Calculated properties

Q: What does LDA give for Sr2IrCuC (P4/mmm) (remark: doubtful: it includes the strain energy of another functional's geometry)?
A: The formation energy is -0.01 eV/atom.

Task: estimate the PBEsol result for trigonal ordered Mg₀.₅Hg₀.₅Te (P3m1).
Answer: formation energy -0.47 eV/atom

Task: estimate the PBEsol result for trigonal HfIn₃Ti₂ (P3̄m1).
Answer: formation energy -0.07 eV/atom

Task: estimate the HSE06 result for cubic K₂O₆OsSr (Fm3̄m).
Answer: formation energy -1.54 eV/atom